Computed values

[r2SCAN meta-GGA] BS₃Se₄Y₈ (R3̄m, no. 166): real part of the relative permittivity at 633 nm = -2.4, Im(ε) at 633 nm = 6.0
[r2SCAN meta-GGA] C₂FY₂ (C2/c, no. 15): real part of the relative permittivity at 633 nm = 2.3, Im(ε) at 633 nm = 6.1
[r2SCAN meta-GGA] CuDy₂Ge₆ (Amm2, no. 38): real part of the relative permittivity at 633 nm = -5.5, Im(ε) at 633 nm = 24
[r2SCAN meta-GGA] GeMgZn₄ (F4̄3m, no. 216): real part of the relative permittivity at 633 nm = -37, Im(ε) at 633 nm = 30
[r2SCAN meta-GGA] AlInNi₂ (P6₃/mmc, no. 194): real part of the relative permittivity at 633 nm = 1.9, Im(ε) at 633 nm = 11
[r2SCAN meta-GGA] Sc4NiCu2Al (R-3m): real part of the relative permittivity at 633 nm = 0.79, Im(ε) at 633 nm = 12
[r2SCAN meta-GGA] PdYZn₄ (Cmcm, no. 63): real part of the relative permittivity at 633 nm = -15, Im(ε) at 633 nm = 14
[r2SCAN meta-GGA] S₈ScTa₄ (P6₃/mmc, no. 194): real part of the relative permittivity at 633 nm = 12, Im(ε) at 633 nm = 8.7
[r2SCAN meta-GGA] As₃Pt₄SbSr₂ (P4̄m2, no. 115): real part of the relative permittivity at 633 nm = -3.0, Im(ε) at 633 nm = 11
[r2SCAN meta-GGA] B₂HoOs (Pnma, no. 62): real part of the relative permittivity at 633 nm = 9.0, Im(ε) at 633 nm = 20
[r2SCAN meta-GGA] Pt₂Rh₂Ti₃ (C2/m, no. 12): real part of the relative permittivity at 633 nm = 11, Im(ε) at 633 nm = 27
[r2SCAN meta-GGA] AgIr₂La₂ (Immm, no. 71): real part of the relative permittivity at 633 nm = 0.59, Im(ε) at 633 nm = 16